Within PBE, the lithium hafnium selenide Li$_6$Hf$_2$Se$_7$ (C2/c) is found to have an average electron effective mass of 1.25 m_0.
trigonal ordered AlTe0.25Se0.25S0.5 (P3m1) was studied in LAK, where its average electron effective mass equals 0.70 m_0.
Within PBEsol, the nickel bismuth hafnium oxide NiBi$_2$HfO$_6$ (R3) is found to have an average electron effective mass of 1.30 m_0.
the lead hafnium titanium oxide Pb$_2$HfTiO$_6$ (Pmm2) was studied in RPBE (remark: doubtful), where its average electron effective mass equals 1.17 m_0.
B2 CsH (applied [110]–[001] shear of +0.75%) was studied in PBE (remark: doubtful), where its average electron effective mass equals 0.38 m_0.
Sc2GeSiO7 (Cm) was studied in LDA, where its average electron effective mass equals 2.22 m_0.
the lithium bismuth titanium oxide LiBiTi$_2$O$_6$ (P4/mmm) was studied in PBE (remark: doubtful), where its average electron effective mass equals 0.71 m_0.
Within PBEsol, the indium gallium aluminum phosphide In$_2$GaAl$_2$P$_5$ (R3m) is found to have an average electron effective mass of 0.13 m_0.
cubic PbTiO$_3$ (Pm$\bar{3}$m) was studied in r²SCAN (remark: doubtful), where its average electron effective mass equals 0.72 m_0.
HfTiO4 (I-4m2) (-1.2% biaxial strain in the (001) plane) was studied in r²SCAN, where its average electron effective mass equals 0.87 m_0.
TaSbS$_5$ (Pm) was studied in PBEsol (remark: doubtful: the gap is so narrow that the bands may be inverted), where its average electron effective mass equals 0.52 m_0.
Within PBE, the cesium yttrium fluoride CsYF$_4$ (R$\bar{3}$m) is found to have an average electron effective mass of 0.48 m_0.
rock-salt KBr (Fm-3m) was studied in PBE+D3(BJ)+SOC, where its average electron effective mass equals 0.39 m_0. In the lab, it shows an electron mass of 0.7 m_e (polaron mass, low temperature, cyclotron resonance).
Within GLLB-SC, Sn$_2$GeSi$_7$ (Cm) is found to have an average electron effective mass of 0.27 m_0.
Within GLLB-SC, Mo$_4$SeTe$_7$ (Pm) (biaxial ε$_∥$ = +1.5%, (001) plane) is found to have an average electron effective mass of 0.85 m_0.
Within PBE, Sb$_2$O$_3$ (P$\bar{3}$m1) is found to have an average electron effective mass of 0.24 m_0.
LaLuSi$_2$O$_7$ (C2) was studied in revPBE, where its average electron effective mass equals 0.57 m_0.
Within PBEsol, TiSiO4 (F-43m) (at 1.5 GPa) (remark: doubtful) is found to have an average electron effective mass of 3.48 m_0.
intermetallic Ba$_3$Sn$_2$ (P4$_3$2$_1$2) (uniaxial strain ∥ [001]: -1.5%) was studied in mBJ (remark: doubtful: the k-points may have missed a band edge, or a crossing of bands), where its average electron effective mass equals 1.05 m_0.
SiGe$_5$N$_8$ (I$\bar{4}$) (+1.5% biaxial strain in (001), no Poisson relaxation) was studied in LAK, where its average electron effective mass equals 0.25 m_0.
the tin platinum sulfide SnPtS$_4$ (P3m1) was studied in r²SCAN, where its average electron effective mass equals 0.54 m_0.
Within LDA, the lead zirconium titanium oxide Pb$_2$ZrTiO$_6$ (R3m) (biaxial ε$_∥$ = +1%, (0001) plane) (remark: doubtful) is found to have an average electron effective mass of 0.52 m_0.
vacancy-ordered double perovskite Cs$_2$HfI$_6$ was studied in GLLB-SC (remark: doubtful), where its average electron effective mass equals 1.18 m_0.
GeBi2Sb2Te7 (P3m1) (-2.4% biaxial strain in the (0001) plane) was studied in rev-vdW-DF2 (remark: doubtful: the gap is so narrow that the bands may be inverted), where its average electron effective mass equals 0.15 m_0.